{"formula": "Cu₃Ru₃Nb₂", "sg": "#164", "xc": "OFR2", "DOS within ~0.4 eV of EF [states/eV per atom]": 0.590}
{"formula": "tetragonal MnV₂O₄", "sg": "#141", "case": "In-on-Mn substitution (In_Mn), substitution level 1/4", "xc": "WC", "remark": "not the ground state", "DOS within ~0.4 eV of EF [states/eV per atom]": 0.694, "spin polarization near EF [%]": 81.05, "total spin moment ms of the cell [Bohr magnetons]": 31.76, "largest atomic spin magnetic moment [Bohr magnetons]": 4.462}